First-principles data

- Li<sub>2</sub>Nb<sub>5</sub>O<sub>16</sub>Ta [P1]: DFT-PBEsol average ε<sub>∞</sub> 5.652, directionally averaged long-wavelength refractive index 2.377
- KAuH2 [Immm]: DFT-PBEsol (remark: doubtful) average ε<sub>∞</sub> 5.355, directionally averaged long-wavelength refractive index 2.314
- AlBGa<sub>2</sub>P<sub>4</sub> [Amm2]: r2SCAN+D4 (remark: doubtful) average ε<sub>∞</sub> 9.250, directionally averaged long-wavelength refractive index 3.041
- BrF<sub>2</sub>IPdRb<sub>2</sub> [Pm]: HLE16 (remark: doubtful) average ε<sub>∞</sub> 2.890, directionally averaged long-wavelength refractive index 1.700